{"compound": "ScPb2TaO6", "space_group": "#38", "method": "DFT (PBE)", "electron effective mass [m_e]": 0.36}
{"compound": "ScInN2", "space_group": "P4/mmm", "method": "SCAN", "electron effective mass [m_e]": 0.13}